Simulation summary

## SrGe₂Te₃ (space group P3̄m1, No. 164)
rVV10+SOC results
stiffness matrix element C13: 30.41 GPa
stiffness matrix element C33: 70.01 GPa
stiffness matrix element C44: 40.30 GPa
ν (Hill average): 0.228
vL (polycrystal): 3.809 km s⁻¹
transverse acoustic velocity vT in polycrystalline form: 2.261 km s⁻¹